Simulation summary

BEEF-vdW gives a 2D slab of monoclinic InSeF [C2/m, monoclinic] (1 layer) an electron affinity (EA) of 4.46 eV.
DFT (r2SCAN) predicts that an Au-on-Pt substitution (12-fold site) in tetragonal CrPt5As [P4/mmm, tetragonal] (1 in 20) has an electronic density of states near the Fermi level (within about 0.4 eV) of 0.631 states/eV per atom, a spin polarisation of the electronic states near the Fermi level of 64.53 %, a M_tot per cell of 14.08 Bohr magnetons and a largest on-site spin moment of 3.383 Bohr magnetons.
DFT (r2SCAN) gives Ca6HfS8 [Fm-3m] a bulk modulus K of 55 GPa.
DFT (PBEsol) predicts that the hexagonal Ta4CN3(11-20) surface [P-6m2, hexagonal] (4.4 Å film) has a calculated Eg of 0.00 eV.
DFT (r2SCAN) gives a Cr-on-Lu substitution in M-type lutetium tantalate [C2/c, monoclinic] (1 in 4) a M_tot per cell of 3 Bohr magnetons and a largest on-site spin moment of 2.578 Bohr magnetons.
DFT (PBEsol) gives the (001) surface of ZrSnO4 [C2/c] (5.7 Å film) an E_vac − E_VBM of 5.62 eV.
BEEF-vdW gives monoclinic Pb3Zn2S2Te3 [Cm, monoclinic] (remark: doubtful: it includes the strain energy of another functional's geometry) a formation energy of -0.42 eV per atom.
PET-OMat-S (machine-learned potential) predicts that a neutral vacant Co site (next to 8 Al, 4 Co and 2 Ru) in orthorhombic TaRu3Co2Al4 [Amm2, orthorhombic] (40-atom cell, from the pure elements) has a defect formation enthalpy ΔHf of 1.38 eV.
DFT (r2SCAN) predicts that a Mo-on-Al substitution (site 3 of 3) in hexagonal WAl5 [P6322, hexagonal] (1 in 30) has a lattice constant a of 4.870 Å, a lattice parameter c of 8.857 Å, a mean dopant–neighbour distance over the 12 closest atoms of 2.773 Å and a change in average atomic volume of 0.120 %.
r2SCAN+rVV10 gives a Lu-on-Te substitution (3-fold site) in rhombohedral GeAs2Te4 [R-3m, rhombohedral] (1 in 16) a lattice constant a of 4.080 Å, a lattice parameter c of 39.91 Å, a mean dopant–neighbour distance over the 3 closest atoms of 2.979 Å and a change in average atomic volume of -1.294 %.
HSE06@PBE predicts that a neutral vacant S site (site 2 of 5) in monoclinic Cd6S5Se [Cm, monoclinic] (36-atom cell) has a calculated widest band gap in the vicinity of the Fermi level of 2.394 eV and a calculated HOMO-LUMO gap of 2.394 eV.
hybrid DFT (HSE06) predicts that a S-on-C substitution (6-fold site) in rhombohedral Al6C3N2 [R-3m, rhombohedral] (1 in 12) (remark: doubtful) has a M_tot per cell of 0.000 Bohr magnetons.